{"compound": "Ga4B2As3Sb3", "space_group": "P3m1", "method": "r²SCAN", "lowest zone-center optical phonon frequency (negative if imaginary) [cm⁻¹]": 35.37}
{"compound": "SiGe", "space_group": "P-6m2", "method": "HSE06", "lowest zone-center optical phonon frequency (negative if imaginary) [cm⁻¹]": 67.17}
{"compound": "VZr2Se3S3", "space_group": "P1", "method": "HSE12s", "remark": "doubtful: it includes the strain energy of another functional's geometry", "mixing enthalpy with respect to P-31m VZr2S6 and P-31m VZr2Se6 [meV per atom]": -11.15}
{"compound": "Cu2CdGeTe4", "space_group": "I-42m", "system": "+0.8% uniaxial strain along [001]", "method": "GW (G0W0 from HSE06)", "computed band-gap energy [eV]": 0.59}
{"compound": "orthorhombic PbCl2", "system": "under 2 GPa", "observed": "PbCl2 (orthorhombic, Pnma) at ambient pressure: shear modulus 10.24 GPa (298 K, Hill average of single-crystal constants, Brillouin scattering elastic constants), Poisson's ratio 0.342 (single crystal, 298 K, isotropic Hill average from single-crystal elastic constants, Brillouin scattering), longitudinal speed of sound 2.698 km/s (298 K, isotropic Hill average from single-crystal constants, Brillouin scattering elastic constants), transverse speed of sound 1.323 km/s (single crystal, 298 K, isotropic Hill average from single-crystal elastic constants, Brillouin scattering)", "method": "PBEsol", "VRH shear modulus G [GPa]": 13.83, "polycrystalline Young's modulus (Hill) [GPa]": 37.39, "Poisson's ratio from the Hill-averaged bulk and shear moduli": 0.352, "polycrystalline longitudinal sound velocity [km s⁻¹]": 3.080, "vt (polycrystal) [km s⁻¹]": 1.471}
{"compound": "HfZrTiS6", "space_group": "Cm", "method": "rev-vdW-DF2", "remark": "doubtful: it includes the strain energy of another functional's geometry", "ΔEf [eV per atom]": -1.68}
{"compound": "In2Ga2STe3", "space_group": "P3m1", "system": "+3% biaxial strain in the (0001) plane", "method": "r2SCAN+D3(BJ)", "lowest zone-center optical phonon frequency (negative if imaginary) [cm⁻¹]": 17.65}
{"compound": "La2PtRhP2", "space_group": "P-6m2", "method": "PBEsol", "electrical resistivity at 300 K [μΩ·cm]": 35.2}